| Formula | Case | Functional | Remark | Result |
|---|---|---|---|---|
| gallium zinc oxide (amorphous, 1 Ga per 2 Zn) | O atom (bonded to 1 Ga and 2 Zn; 3.90 Å from the defect) at interstitial H (charge -1; as a hydroxyl; nearest metals Ga at 2.3 Å, Zn at 2.4 Å, Ga at 2.6 Å, Ga at 2.7 Å and Zn at 2.8 Å) | HSE06 on r2SCAN geometries | such values missed their lab check; a learned potential made the glass; it may ionize in a larger cell; metals trap two of the electrons, and in HSE06 such forms are almost never as stable as charge +1; the sign means little, as η is near 1 | quadrupole coupling C_Q of ¹⁷O 4.99 MHz |
| amorphous Ga-Zn oxide (Ga:Zn = 1:1) | O atom (bonded to 2 Ga and 1 Zn; 3.91 Å from the defect) at interstitial H (charge -1; as a hydroxyl; nearest metals Zn at 2.4 Å, Ga at 2.5 Å, Ga at 2.6 Å, Zn at 2.6 Å and Ga at 2.9 Å) | LAK on r2SCAN geometries | such values missed their lab check; a learned potential made the glass; metals trap two of the electrons | quadrupole coupling C_Q of ¹⁷O 4.84 MHz |
| amorphous 2:3:1 indium-gallium-zinc oxide | O atom (bonded to 2 In and 1 Zn; to 2 In, 1 Ga and 1 Zn without the defect; 2.61 Å from the defect) at an O vacancy with one H 3.4 Å away (charge -1; as H on metal; the missing O was bonded to 2 In, 1 Ga and 1 Zn; the metals nearest to the vacant site are In at 1.5 Å, In at 1.8 Å, In at 2.6 Å, In at 2.8 Å and Ga at 3.4 Å) | HSE06 on r2SCAN geometries | such values missed their lab check; a learned potential made the glass; metals trap two of the electrons, and in HSE06 such forms are almost never as stable as charge +1 | quadrupole coupling C_Q of ¹⁷O 4.76 MHz |
| indium gallium oxide (amorphous, 2 In per 1 Ga) | O atom (bonded to 2 In and 1 Ga at 1.84 to 2.15 Å), quenched structure 6, no defects | r2SCAN with semicore states | such values missed their lab check; a learned potential made the glass | quadrupole coupling C_Q of ¹⁷O 5.10 MHz |
| amorphous 2:1:3 indium-gallium-zinc oxide | O atom (bonded to 1 In, 1 Ga and 2 Zn at 1.89 to 2.31 Å), quenched structure 7, no defects | r2SCAN with semicore states | such values missed their lab check; a learned potential made the glass | quadrupole coupling C_Q of ¹⁷O -2.04 MHz |
| amorphous InGaZnO4 | O atom (bonded to 2 In and 2 Ga; 2.86 Å from the defect) (the lower in coupling of 2 such) at an O vacancy with one H 3.5 Å away (charge -1; as H on metal; the missing O was bonded to 3 In and 1 Zn; the metals nearest to the vacant site are Zn at 1.5 Å, Zn at 1.7 Å, Zn at 1.8 Å, Zn at 2.4 Å and Zn at 3.2 Å) | r2SCAN | such values missed their lab check; a learned potential made the glass; metals trap two of the electrons, and in HSE06 such forms are almost never as stable as charge +1; includes a lasting rearrangement of the glass | quadrupole coupling C_Q of ¹⁷O -3.08 MHz; field-gradient asymmetry η 0.84 |
| amorphous In-Ga-Zn oxide (In:Ga:Zn = 3:1:1) | O atom (bonded to 1 In, 1 Ga and 1 Zn; 3.59 Å from the defect) at an O vacancy with one H 2.7 Å away (charge -1; as H on metal; the missing O was bonded to 4 In; the metals nearest to the vacant site are In at 1.9 Å, In at 2.3 Å, In at 2.6 Å, In at 2.7 Å and In at 2.8 Å) | LAK on r2SCAN geometries | such values missed their lab check; a learned potential made the glass; it may ionize in a larger cell; metals trap two of the electrons, and in HSE06 such forms are almost never as stable as charge +1 | quadrupole coupling C_Q of ¹⁷O 5.11 MHz |
| amorphous 3:2:1 indium-gallium-zinc oxide | O atom (bonded to 2 In and 1 Ga; 3.35 Å from the defect) at an O vacancy (charge +2; the missing O was bonded to 1 In, 2 Ga and 1 Zn; nearest metals In at 2.3 Å, Zn at 2.4 Å, Ga at 2.6 Å, Ga at 2.7 Å and Ga at 3.1 Å) | r2SCAN | such values missed their lab check; a learned potential made the glass | quadrupole coupling C_Q of ¹⁷O -3.32 MHz; field-gradient asymmetry η 0.43 |
| amorphous In-Ga oxide (In:Ga = 1:5) | O atom (bonded to 1 In and 3 Ga at 1.87 to 2.29 Å), defect-free, quenched sample 8 | r2SCAN with semicore states | such values missed their lab check; a learned potential made the glass | quadrupole coupling C_Q of ¹⁷O -3.31 MHz |
| indium gallium oxide (amorphous, 1 In per 1 Ga) | O atom (bonded to 5 In at 2.21 to 2.55 Å), quenched structure 5, no defects | LAK on r2SCAN geometries | such values missed their lab check; a learned potential made the glass | quadrupole coupling C_Q of ¹⁷O 1.62 MHz |
| amorphous 1:3:6 indium-gallium-zinc oxide | O atom (bonded to 1 Ga and 2 Zn; 2.90 Å from the defect) at interstitial H (charge +1; as a hydroxyl; nearest metals Zn at 2.3 Å, Ga at 2.5 Å, Ga at 2.6 Å, Zn at 2.7 Å and Ga at 3.1 Å) | LAK on r2SCAN geometries | such values missed their lab check; a learned potential made the glass | quadrupole coupling C_Q of ¹⁷O 4.24 MHz |
| gallium zinc oxide (amorphous, 2 Ga per 1 Zn) | O atom (of a hydroxyl; neighbours Zn at 1.93 Å (which has 4 O), Ga at 1.94 Å (6 O); H at 0.973 Å; 0.97 Å from the defect) at interstitial H (charge -1; as a hydroxyl; nearest metals Zn at 2.3 Å, Ga at 2.4 Å, Zn at 2.9 Å, Ga at 2.9 Å and Ga at 3.1 Å) | LAK on r2SCAN geometries | such values missed their lab check; a learned potential made the glass; metals trap two of the electrons; includes a lasting rearrangement of the glass; the sign means little, as η is near 1 | quadrupole coupling C_Q of ¹⁷O -6.25 MHz; field-gradient asymmetry η 0.90 |
| amorphous 1:4:1 indium-gallium-zinc oxide | O atom (bonded to 3 Ga; 2.52 Å from the defect) at an O vacancy holding one H (charge +1; as H on metal; the missing O was bonded to 1 In and 2 Ga; nearest metals Ga at 2.0 Å, In at 2.1 Å, Ga at 2.2 Å, Ga at 3.1 Å and In at 3.6 Å) | r2SCAN | such values missed their lab check; a learned potential made the glass | quadrupole coupling C_Q of ¹⁷O 5.41 MHz; field-gradient asymmetry η 0.70 |
| indium gallium oxide (amorphous, 1 In per 2 Ga) | O atom (bonded to 3 Ga; 2.72 Å from the defect) at interstitial H (charge -1; as H on metal; nearest metals Ga at 1.5 Å, Ga at 2.5 Å, Ga at 3.0 Å, Ga at 3.1 Å and Ga at 3.3 Å) | r2SCAN | such values missed their lab check; a learned potential made the glass; usually not the lowest form at this charge | quadrupole coupling C_Q of ¹⁷O 5.69 MHz; field-gradient asymmetry η 0.22 |
| indium zinc oxide (amorphous, 2 In per 1 Zn) | O atom (bonded to 4 In; 2.16 Å from the defect) at interstitial H (charge -1; as a hydroxyl; nearest metals Zn at 2.3 Å, In at 2.5 Å, In at 2.7 Å, In at 2.8 Å and In at 2.9 Å) | LAK on r2SCAN geometries | such values missed their lab check; a learned potential made the glass; it may ionize in a larger cell; metals trap two of the electrons, and in HSE06 such forms are almost never as stable as charge +1 | quadrupole coupling C_Q of ¹⁷O 3.70 MHz |
| amorphous 5:1:3 indium-gallium-zinc oxide | O atom (bonded to 3 In and 1 Ga; 3.03 Å from the defect) at interstitial H (charge +1; as a hydroxyl; nearest metals In at 2.6 Å, In at 2.6 Å, In at 2.7 Å, In at 2.7 Å and In at 2.8 Å) | LAK on r2SCAN geometries | such values missed their lab check; a learned potential made the glass; the sign means little, as η is near 1 | quadrupole coupling C_Q of ¹⁷O -1.83 MHz |
| amorphous In-Zn oxide (In:Zn = 1:3) | O atom (bonded to 1 In and 3 Zn; 3.46 Å from the defect) at an O vacancy (charge +2; the missing O was bonded to 4 Zn; nearest metals Zn at 1.8 Å, Zn at 1.9 Å, Zn at 2.0 Å, Zn at 2.1 Å and Zn at 3.0 Å) | r2SCAN | such values missed their lab check; a learned potential made the glass | quadrupole coupling C_Q of ¹⁷O 1.05 MHz; field-gradient asymmetry η 0.86 |
| amorphous Ga-Zn oxide (Ga:Zn = 1:5) | O atom (bonded to 4 Zn; 3.14 Å from the defect) at an O vacancy (charge 0; the missing O was bonded to 1 Ga and 2 Zn; nearest metals Ga at 1.5 Å, Zn at 1.5 Å, Zn at 1.8 Å, Ga at 3.1 Å and Zn at 3.2 Å) | HSE06 on r2SCAN geometries | such values missed their lab check; a learned potential made the glass | quadrupole coupling C_Q of ¹⁷O -0.55 MHz |
| amorphous 1:1:2 indium-gallium-zinc oxide | O atom (bonded to 3 In and 1 Zn; 3.55 Å from the defect) at an O vacancy (charge 0; the missing O was bonded to 1 In, 1 Ga and 2 Zn; nearest metals Zn at 1.8 Å, In at 1.9 Å, Zn at 1.9 Å, Ga at 2.5 Å and Zn at 3.4 Å) | r2SCAN | such values missed their lab check; a learned potential made the glass; the sign means little, as η is near 1 | quadrupole coupling C_Q of ¹⁷O -1.36 MHz; field-gradient asymmetry η 0.91 |
| gallium zinc oxide (amorphous, 5 Ga per 1 Zn) | O atom (bonded to 2 Ga and 1 Zn; 2.85 Å from the defect) at interstitial H (charge -1; as a hydroxyl; nearest metals Ga at 2.3 Å, Ga at 2.4 Å, Ga at 2.6 Å, Ga at 2.7 Å and Zn at 3.1 Å) | r2SCAN | such values missed their lab check; a learned potential made the glass; metals trap two of the electrons | quadrupole coupling C_Q of ¹⁷O 5.59 MHz; field-gradient asymmetry η 0.41 |
| amorphous Ga2O3 | O atom (neighbours Ga at 1.91 Å (which has 4 O), Ga at 1.93 Å (5 O), Ga at 2.24 Å (5 O), Ga at 2.27 Å (5 O); 1.55 Å from the defect) at an O vacancy (charge +2; the missing O was bonded to 3 Ga; nearest metals Ga at 1.7 Å, Ga at 2.0 Å, Ga at 2.8 Å, Ga at 3.3 Å and Ga at 3.3 Å) | LAK on r2SCAN geometries | such values missed their lab check; a learned potential made the glass; includes a lasting rearrangement of the glass | quadrupole coupling C_Q of ¹⁷O 3.55 MHz; field-gradient asymmetry η 0.46 |
| indium zinc oxide (amorphous, 1 In per 2 Zn) | O atom (neighbours Zn at 1.92 Å (which has 4 O), In at 2.08 Å (4 O), In at 2.15 Å (5 O), Zn at 2.19 Å (5 O); 3.19 Å from the defect) at interstitial H (charge -1; as H on metal; nearest metals In at 1.8 Å, Zn at 1.9 Å, Zn at 2.1 Å, In at 2.9 Å and In at 2.9 Å) | LAK on r2SCAN geometries | such values missed their lab check; a learned potential made the glass; usually not the lowest form at this charge; the sign means little, as η is near 1 | quadrupole coupling C_Q of ¹⁷O -1.43 MHz; field-gradient asymmetry η 0.79 |
| amorphous 1:1:4 indium-gallium-zinc oxide | O atom (bonded to 2 Ga and 1 Zn; 3.18 Å from the defect) at an O vacancy (charge 0; the missing O was bonded to 1 Ga and 2 Zn; nearest metals Ga at 1.5 Å, Zn at 1.7 Å, Zn at 2.2 Å, Zn at 3.1 Å and Zn at 3.2 Å) | r2SCAN | such values missed their lab check; a learned potential made the glass | quadrupole coupling C_Q of ¹⁷O 3.21 MHz; field-gradient asymmetry η 0.29 |
| amorphous 10:1:1 indium-gallium-zinc oxide | O atom (bonded to 4 In; 3.36 Å from the defect) at interstitial H (charge +1; as a hydroxyl; nearest metals In at 2.4 Å, In at 2.6 Å, In at 2.7 Å, In at 2.8 Å and In at 3.1 Å) | LAK on r2SCAN geometries | such values missed their lab check; a learned potential made the glass; the sign means little, as η is near 1 | quadrupole coupling C_Q of ¹⁷O 2.72 MHz |
| indium zinc oxide (amorphous, 5 In per 1 Zn) | O atom (bonded to 4 In at 2.15 to 2.35 Å), quenched structure 6, no defects | LAK on r2SCAN geometries | such values missed their lab check; a learned potential made the glass | quadrupole coupling C_Q of ¹⁷O -1.72 MHz |
| amorphous 1:3:2 indium-gallium-zinc oxide | O atom (bonded to 1 In and 2 Ga; 3.67 Å from the defect) at an O vacancy (charge 0; the missing O was bonded to 1 In and 2 Ga; nearest metals Ga at 1.6 Å, Ga at 1.8 Å, In at 2.5 Å, Ga at 3.0 Å and Zn at 3.2 Å) | LAK on r2SCAN geometries | such values missed their lab check; a learned potential made the glass | quadrupole coupling C_Q of ¹⁷O 4.47 MHz |
| amorphous 4:1:1 indium-gallium-zinc oxide | O atom (bonded to 3 In and 1 Zn at 2.06 to 2.24 Å), quenched structure 7, no defects | r2SCAN with semicore states | such values missed their lab check; a learned potential made the glass | quadrupole coupling C_Q of ¹⁷O -2.88 MHz |
| indium zinc oxide (amorphous, 1 In per 1 Zn) | O atom (bonded to 2 In and 2 Zn; 2.92 Å from the defect) at interstitial H (charge -1; as a hydroxyl; nearest metals Zn at 2.4 Å, Zn at 2.5 Å, Zn at 2.6 Å, Zn at 2.8 Å and In at 3.3 Å) | LAK on r2SCAN geometries | such values missed their lab check; a learned potential made the glass; it may ionize in a larger cell; metals trap two of the electrons, and in HSE06 such forms are almost never as stable as charge +1 | quadrupole coupling C_Q of ¹⁷O 2.45 MHz |
| amorphous 5:1:6 indium-gallium-zinc oxide | O atom (bonded to 2 In, 1 Ga and 1 Zn at 1.88 to 2.39 Å), quenched structure 5, no defects | r2SCAN with semicore states | such values missed their lab check; a learned potential made the glass; the sign means little, as η is near 1 | quadrupole coupling C_Q of ¹⁷O 1.87 MHz |